Computed values

With LDA, we obtain for LaAlTe2 (Pm) (-3.6% [001] uniaxial strain, lateral dimensions fixed) a calculated minimum direct band gap of 0.310 eV.
With LDA, we obtain for SrCaPd2O6 (Amm2) a calculated minimum direct band gap of 0.738 eV.
Calculations on cubic perovskite BaSiO3 with HSE06 yield a calculated minimum direct band gap of 3.325 eV.
With HSE06+D3, we obtain for S (Cmme) (external pressure of 2 GPa) a calculated minimum direct band gap of 1.517 eV.